First-principles data

Crystal  System  Functional  Remark  Reaction energy after desorption of the gaseous product, relative to the separated reactants [eV]  Reaction energy at the most stable site found, from separated reactants to separated products [eV]  Energy of reaction from isolated reactants to adsorbed products, before any product desorbs [eV]  Desorption energy of the gaseous product [eV]
α-cristobalite SiO2(101) with 4.9 single Si-OH groups per nm²  reaction O-Sn(NMe2)3* + OH → O-Sn(NMe2)2(OH)* + NMe2 (ligand's substitution by a radical; following O-H* + Sn(NMe2)4 → O-Sn(NMe2)3* + HNMe2; the grafted Sn is bonded to one O of the surface), lateral cell area of 1.63 nm²  HSE06-D3(BJ)//r²SCAN+rVV10  not checked against measurements  -1.22  -1.30  -1.89  0.67